First-principles data

1. Si₃₀C₁₀O₅₅H₃₀ supercell representing OSG (SiCOH) with 1 terminal methyl per 3 Si, reaction Si-O + CH3OH → Si-OCH3 + H-O of one molecule with one Si-O bond, transition state of the reaction at one 1.63 Å bond chosen for a low-energy saddle point, where the Si under attack has 4 O neighbours and the leaving O has 2 Si, its other bond lying at 126° to this one: r2SCAN+rVV10 (remark: the glass is a bond-switching model) partial-Hessian imaginary frequency (remaining host atoms fixed) 794 1/cm, Si–O distance (attacked atom to leaving atom) 1.99 angstrom, d(Si–O) between the attacked atom and the O from the molecule 1.75 angstrom, interatomic distance between the reacting molecule's O and the migrating H 1.14 angstrom, O···H distance (leaving atom to transferred atom) 1.28 angstrom
2. vitreous Al₃O₃N, reaction Al-O + NH3 → Al-NH2 + H-O of one molecule with one Al-O bond, at one 1.98 Å bond picked as typical, with the attacked Al bonded to 3 O and 2 N, and the leaving O to 3 Al at angles of 88° and 123° to the bond, at the transition state: r2SCAN+rVV10 (remark: a learned potential made the glass; other bonds change too) partial-Hessian imaginary frequency (remaining host atoms fixed) 160 1/cm, Al–O distance (attacked atom to leaving atom) 3.66 angstrom, d(Al–N) between the attacked atom and the N from the molecule 1.93 angstrom, interatomic distance between the reacting molecule's N and the migrating H 1.24 angstrom, O···H distance (leaving atom to transferred atom) 1.18 angstrom
3. vitreous GeSe, reaction Ge-Se + NH3 → Ge-NH2 + H-Se of one molecule with one Ge-Se bond, transition state of the reaction at one 2.5 Å bond chosen for a low-energy saddle point, where the Ge under attack has 2 Se neighbours and the leaving Se has 2 Ge, its other bond lying at 93° to this one: r2SCAN+rVV10 (remark: a learned potential made the glass; the attacked bond doesn't fully break) partial-Hessian imaginary frequency (remaining host atoms fixed) 331 1/cm, Ge–Se distance (attacked atom to leaving atom) 2.85 angstrom, d(Ge–N) between the attacked atom and the N from the molecule 1.87 angstrom, interatomic distance between the reacting molecule's N and the migrating H 1.85 angstrom, Se···H distance (leaving atom to transferred atom) 1.54 angstrom
4. amorphous SiO2 with one OH group to six Si (modelled as Si36O75H6), reaction Si-OH + H2S → Si-SH + H2O of one molecule with one Si-OH bond, at one 1.61 Å bond picked as typical, with the attacked Si bonded to 4 O, and the leaving O to 1 H and 1 Si at an angle of 120° to the bond, at the transition state: r2SCAN+rVV10 (remark: the glass is a bond-switching model) partial-Hessian imaginary frequency (remaining host atoms fixed) 914 1/cm, Si–O distance (attacked atom to leaving atom) 1.88 angstrom, d(Si–S) between the attacked atom and the S from the molecule 2.34 angstrom, interatomic distance between the reacting molecule's S and the migrating H 1.52 angstrom, O···H distance (leaving atom to transferred atom) 1.35 angstrom
5. amorphous SiC:H with a hydrogen content of 42 at.% (simulation cell Si₄₀C₄₄H₆₀), reaction Si-C + HCl → Si-Cl + H-C of one molecule with one Si-C bond, representative Si–C bond of 1.88 Å, attacked Si 4-coordinated by C, leaving C bonded to 2 H and 2 Si at 107°, 108° and 111° to the bond, transition state: r2SCAN+rVV10 (remark: the glass is a bond-switching model) partial-Hessian imaginary frequency (remaining host atoms fixed) 117 1/cm, Si–C distance (attacked atom to leaving atom) 2.99 angstrom, d(Si–Cl) between the attacked atom and the Cl from the molecule 2.99 angstrom, interatomic distance between the reacting molecule's Cl and the migrating H 2.46 angstrom, C···H distance (leaving atom to transferred atom) 1.09 angstrom
6. boron-doped amorphous silica (4 B per 15 Si, Si₃₀B₈O₇₂ supercell), reaction B-O + H2 → B-H + H-O of one molecule with one B-O bond, at the transition state for a representative 1.36 Å B–O bond, attacked B coordinated by 3 O, leaving O by 1 B and 1 Si at 149° to the bond: r2SCAN+rVV10 (remark: the glass is a bond-switching model) partial-Hessian imaginary frequency (remaining host atoms fixed) 1316 1/cm, B–O distance (attacked atom to leaving atom) 1.60 angstrom, r(B_attacked–H_mol) for the molecule's attacking atom 1.39 angstrom, internuclear distance r between the attacking and transferred H atoms of the molecule 1.07 angstrom, O···H distance (leaving atom to transferred atom) 1.19 angstrom
7. amorphous Ta2O5, reaction Ta-O + H2S → Ta-SH + H-O of one molecule with one Ta-O bond, at one 1.84 Å bond picked for a low transition state, with the attacked Ta bonded to 6 O, and the leaving O to 2 Ta at an angle of 141° to the bond, at the transition state: r2SCAN+rVV10 (remark: a learned potential made the glass; other bonds change too; the attacked bond doesn't fully break; a higher saddle may lie on the way) partial-Hessian imaginary frequency (remaining host atoms fixed) 139 1/cm, Ta–O distance (attacked atom to leaving atom) 2.02 angstrom, d(Ta–S) between the attacked atom and the S from the molecule 3.13 angstrom, interatomic distance between the reacting molecule's S and the migrating H 2.23 angstrom, O···H distance (leaving atom to transferred atom) 0.99 angstrom
8. amorphous Si4O5N2, reaction Si-N + HCl → Si-Cl + H-N of one molecule with one Si-N bond, at one 1.71 Å bond picked as typical, with the attacked Si bonded to 1 O and 3 N, and the leaving N to 3 Si at angles of 113° and 119° to the bond, at the transition state: r2SCAN+rVV10 (remark: a learned potential made the glass; the highest of 2 saddles; the attacked bond doesn't fully break) partial-Hessian imaginary frequency (remaining host atoms fixed) 909 1/cm, Si–N distance (attacked atom to leaving atom) 1.79 angstrom, d(Si–Cl) between the attacked atom and the Cl from the molecule 3.01 angstrom, interatomic distance between the reacting molecule's Cl and the migrating H 1.76 angstrom, N···H distance (leaving atom to transferred atom) 1.24 angstrom